Simulation summary

According to rev-vdW-DF2, the reaction Rh(CH2CHCH2)* → Rh(CH2CHCH)* + H* on Rh(100) has a C-H separation at the saddle point for the dissociating bond of 1.62 Å, an absolute value of the transition-state imaginary frequency, frozen slab of 776 cm^-1, a net charge on the adsorbate at the saddle point (Bader partitioning) of -0.09 e and an E_ZPE(TS) − E_ZPE(IS) of -0.11 eV. According to rev-vdW-DF2, CH3CH2I(ad) → CH2CH2I(ad) + H(ad) on EtCp/Ir(111) (EtCp precoverage 1.9 × 10¹⁴ cm⁻²) (cell cross-section 1.61 nm^2) (remark: further bonds break past the saddle) has a C-H separation at the saddle point for the dissociating bond of 1.20 Å, an absolute value of the transition-state imaginary frequency, frozen slab of 108 cm^-1, a net charge on the adsorbate at the saddle point (Bader partitioning) of 0.07 e and an E_ZPE(TS) − E_ZPE(IS) of -0.12 eV. According to rev-vdW-DF2, the reaction Ru(dmbd)(CO)3* → Ru(CH3C(CH2)C(CH2)CH2)(CO)3* + H* on Al-terminated RuAl(100) precovered with 4.3 C2H5 per nm² (1.61 nm² cell, dmbd: 2,3-dimethylbutadiene) has a C-H separation at the saddle point for the dissociating bond of 1.66 Å, an absolute value of the transition-state imaginary frequency, frozen slab of 749 cm^-1, a net charge on the adsorbate at the saddle point (Bader partitioning) of -1.53 e and an E_ZPE(TS) − E_ZPE(IS) of -0.22 eV. At the rev-vdW-DF2 level, the reaction Ni(CH2CHCH2)(Cp)* → Ni(cyclo[CCHCHCHCH])(CH2CHCH2)* + H* on Ni/Si-terminated NiSi(111) precovered with 1.9 (Cp) per nm² (cell cross-section 1.54 nm^2) shows a C-H separation at the saddle point for the dissociating bond of 1.59 Å, an absolute value of the transition-state imaginary frequency, frozen slab of 892 cm^-1, a net charge on the adsorbate at the saddle point (Bader partitioning) of -1.49 e and an E_ZPE(TS) − E_ZPE(IS) of -0.23 eV. At the rev-vdW-DF2 level, decomposition of adsorbed cyclic CH2CH2CH2CH2CH2CH2CHCH into adsorbed cyclic CH2CH2CH2CHCH2CH2CHCH plus adsorbed H on θ-CuAl2(101) with Al/Cu termination shows a C-H separation at the saddle point for the dissociating bond of 1.81 Å, an absolute value of the transition-state imaginary frequency, frozen slab of 654 cm^-1, a net charge on the adsorbate at the saddle point (Bader partitioning) of -0.61 e and an E_ZPE(TS) − E_ZPE(IS) of -0.22 eV. At the rev-vdW-DF2 level, the reaction Mo(CH2CHCH2)Cp(CO)2* → Mo(CH2CCH2)Cp(CO)2* + H* on Mo(321) precovered with 1.8 (Cp) per nm² (1.67 nm² cell) shows a C-H separation at the saddle point for the dissociating bond of 1.60 Å, an absolute value of the transition-state imaginary frequency, frozen slab of 891 cm^-1, a net charge on the adsorbate at the saddle point (Bader partitioning) of -3.17 e and an E_ZPE(TS) − E_ZPE(IS) of -0.14 eV. At the rev-vdW-DF2 level, the elementary step (CH3)2NNH2* → CH3N(CH2)NH2* + H* over Ru(0001) in the presence of 1.3 adsorbed PhEt molecules per nm² (1.59 nm² cell, PhEt: ethylbenzene) shows a C-H separation at the saddle point for the dissociating bond of 1.45 Å, an absolute value of the transition-state imaginary frequency, frozen slab of 983 cm^-1, a net charge on the adsorbate at the saddle point (Bader partitioning) of -0.04 e and an E_ZPE(TS) − E_ZPE(IS) of -0.16 eV. According to rev-vdW-DF2, the reaction Sc(N(CH3)2)3* → Sc(CH3NCH2)(N(CH3)2)2* + H* on Al/Sc-terminated Al3Sc(111) precovered with 10.3 H per nm² (2.03 nm² cell) has a C-H separation at the saddle point for the dissociating bond of 2.03 Å, an absolute value of the transition-state imaginary frequency, frozen slab of 71 cm^-1, a net charge on the adsorbate at the saddle point (Bader partitioning) of -0.41 e and an E_ZPE(TS) − E_ZPE(IS) of -0.12 eV. According to rev-vdW-DF2, H atom transfer from adsorbed CH3CCH2 to the Al-terminated NiAl(100) surface, leaving CH2CCH2* has a C-H separation at the saddle point for the dissociating bond of 1.43 Å, an absolute value of the transition-state imaginary frequency, frozen slab of 1089 cm^-1, a net charge on the adsorbate at the saddle point (Bader partitioning) of -1.68 e and an E_ZPE(TS) − E_ZPE(IS) of -0.13 eV. At the rev-vdW-DF2 level, the reaction CH3N(CH3)CH2CH2NCH3* → CH3N(CH3)CH2CHNCH3* + H* on Al-terminated Ni2Al3(10-11) shows a C-H separation at the saddle point for the dissociating bond of 2.32 Å, an absolute value of the transition-state imaginary frequency, frozen slab of 481 cm^-1, a net charge on the adsorbate at the saddle point (Bader partitioning) of -1.43 e and an E_ZPE(TS) − E_ZPE(IS) of -0.22 eV.